DFT results

* antipolar Pbca ZrO2 (011) slab in vacuum (8 cation layers), indexed with a = 10.1 Å, b = 5.3 Å, c = 5.1 Å, coverage of 6 H2O per 74 Å² on each surface: one-shot HSE06 on r2SCAN+rVV10 orbitals and geometries (remark: the same calculation in r2SCAN+rVV10 missed its lab check) surface energy (mean of both faces, relative to the crystal and free H2O at 0 K) -0.06 J/m2, energy change from the bare film (per H2O taken up, negative if favorable) -1.284 eV
* a free-standing (001) film of 6 cation layers cut from β (C2/m) Ga2O3, indexed on a 12.2 × 3.0 × 5.8 Å cell, 2×1 cell, with 5 H2O taken up on each face per 37 Å² cell: r2SCAN on r2SCAN+rVV10 geometries (remark: the same calculation in r2SCAN+rVV10 missed its lab check) surface energy (mean of both faces, relative to the crystal and free H2O at 0 K) -1.05 J/m2, energy change from the bare film (per H2O taken up, negative if favorable) -1.240 eV
* molybdenum (Mo) [#229], (211) surface plane, unreconstructed surface: RPBE on rescaled PBEsol geometries (remark: not checked against measurements) surface energy 2.75 J/m2; vs measured: Mo (Im-3m): mean surface energy 2.6 J/m²
* substrate-free TiO2 film (tetragonal rutile, P42/mnm) with (101) orientation and 7 layers of cations, clean surface: PBEsol on r2SCAN+rVV10 geometries (remark: not checked against measurements) surface energy (mean of both faces) 1.15 J/m2, magnitude of the difference between its faces' vacuum levels 0.01 eV
* free-standing rock-salt (Fm-3m) MgO(110) slab with 10 cation layers, 2×2 cell, with 2 × (O replaced by 2 F) on each face per 50 Å² cell: PBEsol on r2SCAN+rVV10 geometries (remark: not checked against measurements) surface energy (mean of both faces, relative to the crystal and free HF and H2O at 0 K) 0.14 J/m2, energy relative to the bulk rock salt (Fm-3m) phase and free HF and H2O at 0 K 21.0 meV per cation, energy change from the bare film (per O replaced by 2 F, taking up HF and giving off H2O, negative if favorable) -3.449 eV, magnitude of the difference between its faces' vacuum levels 0.00 eV
* rhodium aluminide (RhAl) [#221], (210) surface plane, outer planes as cut: Al/Rh/Al/Rh at depths of 0.0/0.7/1.3/2.0 Å: r2SCAN+rVV10//rev-vdW-DF2 (remark: not checked against measurements) surface energy (at mid-range chemical potentials) 2.44 J/m2
* Pca2_1 HfO2 (100) slab in vacuum (6 cation layers), top and bottom surfaces each losing 2 O per 25 Å² cell and gaining 2 F per O lost, polar direction c: LDA on r2SCAN+rVV10 geometries (remark: not checked against measurements) surface energy (mean of both faces, relative to the crystal and free HF and H2O at 0 K) -1.14 J/m2, energy relative to the bulk monoclinic (P21/c) phase and free HF and H2O at 0 K -252.2 meV per cation, energy of the crystal that it was cut from relative to the bulk monoclinic (P21/c) phase 48.6 meV per cation, energy change from the bare film (per O replaced by 2 F, taking up HF and giving off H2O, negative if favorable) -2.410 eV, magnitude of the difference between its faces' vacuum levels 0.00 eV
* Pca2_1 Hf0.5Zr0.5O2 (101) slab in vacuum (6 cation layers), c-axis polarization, alternating hafnium and zirconium planes, uptake of 1 OH⁻ per 37 Å² on the positive face and as many H⁺ on the negative face: one-shot HSE06 on r2SCAN+rVV10 orbitals and geometries (remark: not checked against measurements) surface energy (mean of both faces, relative to the crystal and free H2O at 0 K) 1.20 J/m2, energy relative to the bulk monoclinic (P21/c) phase and free H2O at 0 K 525.2 meV per cation, energy of the crystal that it was cut from relative to the bulk monoclinic (P21/c) phase 66.1 meV per cation, energy change from the bare film (per pair of charges put on the faces, taking up H2O, negative if favorable) -2.331 eV
* TiSi [Pnma], (101) surface, outer planes as cut: Si/TiSi/Ti/Ti at depths of 0.0/0.4/1.4/1.8 Å, axes: 6.5 × 3.6 × 5.0 Å: RPBE//rev-vdW-DF2 (remark: not checked against measurements) surface energy 2.19 J/m2
* a free-standing (001) film of 6 cation layers cut from θ (C2/m) Al2O3, indexed on a 11.8 × 2.9 × 5.6 Å cell, at +2% biaxial strain, bare: HSE06 on r2SCAN+rVV10 geometries (remark: not checked against measurements) surface energy (mean of both faces, relative to the equally strained crystal) 1.64 J/m2, energy relative to the bulk α (corundum, R-3c) phase without strain 367.3 meV per cation, energy of the equally strained crystal that it was cut from relative to the bulk α (corundum, R-3c) phase without strain 64.6 meV per cation, magnitude of the difference between its faces' vacuum levels 0.00 eV
* platinum silicide (PtSi) [#62], (201) surface plane, outer planes as cut: Si/Pt/PtSi/PtSi at depths of 0.0/0.3/0.6/1.7 Å, axes: 5.7 × 3.6 × 6.0 Å: rev-vdW-DF2 (remark: not checked against measurements) surface energy 1.79 J/m2
* (0001) slab in vacuum with 6 cation layers cleaved from bulk wurtzite AlN (space group P6_3mc), 2×2 supercell, 3 Cl⁻ adsorbed on the positive surface and as many H⁺ on the negative surface per 33 Å² cell: HSE06 on r2SCAN+rVV10 geometries (remark: not checked against measurements) surface energy (mean of both faces, relative to the crystal and free HCl at 0 K) 0.10 J/m2, energy relative to the bulk wurtzite (P63mc) phase and free HCl at 0 K 16.7 meV per cation
* ruthenium aluminide (RuAl) [#221], (320) surface plane, unreconstructed vicinal with (110) terraces, minimum-energy edge termination in PBEsol with chemical potentials halfway between their limits, least coordinated site 8-coordinate Al, 0.5 extra Al per repeat compared with bulk and terraces: RPBE on rescaled PBEsol geometries (remark: not checked against measurements) surface energy (chemical potentials midway between the pure elements' limits) 1.90 J/m2
* free-standing rock-salt (Fm-3m) ZnO(100) slab with 5 cation layers, clean surface: r2SCAN on r2SCAN+rVV10 geometries (remark: not checked against measurements) surface energy (mean of both faces) 0.83 J/m2, energy relative to the bulk wurtzite (P63mc) phase 390.6 meV per cation, energy of the crystal that it was cut from relative to the bulk wurtzite (P63mc) phase 203.3 meV per cation, magnitude of the difference between its faces' vacuum levels 0.01 eV
* titanium nitride (TiN) [#225], (331) surface plane, unreconstructed stepped surface with N-terminated (111) terraces, edge termination ranked second in stability by PBEsol at midpoint chemical potentials, minimum coordination number 2 (on N), N-enriched by 0.33 atoms per period vs. bulk and terraces: r2SCAN+rVV10 on rescaled PBEsol geometries (remark: not checked against measurements; a single point with large forces left, so relaxing it would change the energy; run without spin, though a magnetic state lies lower; may include a rearrangement that the flat terrace's cell can't make) surface energy (chemical potentials midway between the pure elements' limits) 5.11 J/m2
* niobium trialuminide (NbAl3) [#139], (211) surface plane, outer planes as cut: Al/Nb/Al/Al at depths of 0.0/0.4/0.8/1.3 Å, axes: 3.8 × 3.8 × 8.6 Å: r2SCAN+rVV10//rev-vdW-DF2 (remark: not checked against measurements) surface energy (at mid-range chemical potentials) 2.50 J/m2